Computed values

Within GGA-PBEsol, Ba2IrZnO6 (Fm-3m) ((001) in-plane biaxial strain of +2%) (remark: not the ground state; doubtful: two programs disagree under PBEsol) is found to have a near-Fermi-level density of states (DOS, window half-width ≈ 0.2 eV) of 0.358 states/eV per atom and a spin polarization near EF of 30.78 %. Within HSE12, RuIr2 (P-3m1) is found to have a near-Fermi-level density of states (DOS, window half-width ≈ 0.2 eV) of 0.559 states/eV per atom and an average Fermi velocity of 9.778 10⁵ m/s. Fe2Ga2S5 (P-3m1) (+1.2% uniaxial strain along [11-20]) was studied in PBEsol+SOC (remark: not the ground state), where its near-Fermi-level density of states (DOS, window half-width ≈ 0.2 eV) equals 0.814 states/eV per atom, its maximum local spin moment equals 3.252 μ_B and its magnitude of the largest atomic orbital magnetic moment equals 0.111 μ_B. Ir3Ga2Al (P4/mmm) ((001) in-plane biaxial strain of +1.5%) was studied in HSE (remark: doubtful: the average over energy may be far from the value at the Fermi level itself, and can even change the other way), where its near-Fermi-level density of states (DOS, window half-width ≈ 0.2 eV) equals 0.258 states/eV per atom. YRh2Sn (I4/mmm) was studied in HSE, where its near-Fermi-level density of states (DOS, window half-width ≈ 0.2 eV) equals 0.256 states/eV per atom, its average Fermi velocity equals 7.922 10⁵ m/s, its Hill shear modulus equals 64.08 GPa, its polycrystalline Young's modulus (Hill) equals 168.4 GPa, its c11 equals 214.2 GPa and its c12 equals 115.2 GPa. Within TPSS, rock-salt titanium(III) nitride is found to have a near-Fermi-level density of states (DOS, window half-width ≈ 0.2 eV) of 0.415 states/eV per atom and an average Fermi velocity of 7.151 10⁵ m/s. Ir3Ge (I4/mcm) (with the lattice vectors of Ir3Si) was studied in GGA-PBEsol, where its near-Fermi-level density of states (DOS, window half-width ≈ 0.2 eV) equals 0.553 states/eV per atom. Within r²SCAN, Y3Mg2Al (P4/mmm) (with the lattice vectors of Y3Ag2Al) is found to have a near-Fermi-level density of states (DOS, window half-width ≈ 0.2 eV) of 0.837 states/eV per atom, a Drude ħω_p (rms average over x, y and z) of 2.959 eV, an ωp (basal plane) of 3.007 eV, a c-axis Drude plasma frequency of 2.860 eV, a direction-averaged resistivity scaling figure of merit (ρ0λ) of 16.57 10⁻¹⁶ Ω m² and a product of resistivity and electron mean free path in the ab plane of 15.45 10⁻¹⁶ Ω m². TbSH (P4/nmm) was studied in PBEsol+U, where its near-Fermi-level density of states (DOS, window half-width ≈ 0.2 eV) equals 1.807 states/eV per atom, its spin polarization near EF equals -95.37 % and its maximum local spin moment equals 5.822 μ_B. Within HSE, SrYAl4 (F-43m) ((110) in-plane biaxial strain of -0.5%) is found to have a near-Fermi-level density of states (DOS, window half-width ≈ 0.2 eV) of 0.464 states/eV per atom, an E_strained − E_unstrained of 0.537 meV atom⁻¹ and an average in-plane stress (tensile positive) of -0.771 GPa. Within GGA-PBEsol, BaCuInSn (R3m) (with the lattice vectors of BaPdInSn) is found to have a near-Fermi-level density of states (DOS, window half-width ≈ 0.2 eV) of 0.517 states/eV per atom, an average Fermi velocity of 3.928 10⁵ m/s, a Drude ħω_p (rms average over x, y and z) of 3.016 eV, an ωp (basal plane) of 3.345 eV, a c-axis Drude plasma frequency of 2.216 eV and a direction-averaged resistivity scaling figure of merit (ρ0λ) of 27.72 10⁻¹⁶ Ω m². Within SG4, cubic BaPbO3 (Pm-3m) is found to have a near-Fermi-level density of states (DOS, window half-width ≈ 0.2 eV) of 0.391 states/eV per atom. Within v2-sregTM, Nb3Pd (Cmmm) is found to have a near-Fermi-level density of states (DOS, window half-width ≈ 0.2 eV) of 0.847 states/eV per atom and an average Fermi velocity of 4.539 10⁵ m/s. Within r²SCAN, Ni2CuMg3 (P-3m1) is found to have a near-Fermi-level density of states (DOS, window half-width ≈ 0.2 eV) of 0.471 states/eV per atom. Within LAK, Mn2CoZn (P4mm) (at a pressure of 10 GPa) is found to have a near-Fermi-level density of states (DOS, window half-width ≈ 0.2 eV) of 0.791 states/eV per atom, an average Fermi velocity of 2.204 10⁵ m/s, a spin polarization near EF of -22.99 % and a maximum local spin moment of 3.415 μ_B. HfTaW4 (Cmmm) (with the lattice vectors of TiTaW4) was studied in LAK, where its near-Fermi-level density of states (DOS, window half-width ≈ 0.2 eV) equals 0.607 states/eV per atom. Within GGA-PBEsol, Sc2SeI4 (I4/mmm) (with the lattice vectors of Tl2SeI4) is found to have a near-Fermi-level density of states (DOS, window half-width ≈ 0.2 eV) of 3.205 states/eV per atom. MoCo3 (P63/mmc) (with the lattice vectors of MoRh3) was studied in HSE, where its near-Fermi-level density of states (DOS, window half-width ≈ 0.2 eV) equals 0.545 states/eV per atom, its spin polarization near EF equals -30.62 % and its maximum local spin moment equals 2.260 μ_B. Within HSE, BaScCu2Ge2 (P-3m1) (with the lattice vectors of BaYCu2Ge2) is found to have a near-Fermi-level density of states (DOS, window half-width ≈ 0.2 eV) of 0.344 states/eV per atom. SnGe5C2 (R3m) ((0001) in-plane biaxial strain of +1.5%) was studied in TM, where its near-Fermi-level density of states (DOS, window half-width ≈ 0.2 eV) equals 0.092 states/eV per atom. Ti2Ag (I4/mmm) was studied in rSCAN, where its near-Fermi-level density of states (DOS, window half-width ≈ 0.2 eV) equals 0.612 states/eV per atom and its average Fermi velocity equals 3.613 10⁵ m/s. γ-TiCu (P4/nmm) (+2.4% biaxial strain in the (100) plane, other dimensions held) was studied in r²SCAN, where its near-Fermi-level density of states (DOS, window half-width ≈ 0.2 eV) equals 0.614 states/eV per atom, its average Fermi velocity equals 3.758 10⁵ m/s, its E_strained − E_unstrained equals 15.30 meV atom⁻¹ and its average in-plane stress (tensile positive) equals 6.759 GPa. Heusler LiPd2Ge (Fm-3m) was studied in GGA-PBEsol, where its near-Fermi-level density of states (DOS, window half-width ≈ 0.2 eV) equals 0.447 states/eV per atom and its average Fermi velocity equals 7.151 10⁵ m/s. NiSi2P3 (Imm2) was studied in r²SCAN, where its near-Fermi-level density of states (DOS, window half-width ≈ 0.2 eV) equals 0.217 states/eV per atom.